[r²SCAN] Al7BN8 [Cm], gold atom occupying an aluminum lattice site, chemically ordered alloy, 4b site, 4 N neighbors, mean bond length 1.90 Å (remark: the spin is unsure): number of unpaired spins in charge state +2 = 0.0, number of unpaired spins in charge state +1 = 1, number of unpaired spins in charge state 0 = 0.0, number of unpaired spins in charge state -1 = 1, number of unpaired spins in charge state -2 = 0.0, on-site magnetic moment of Au in the +1 charge state, integrated over the PAW sphere = 0.19 μB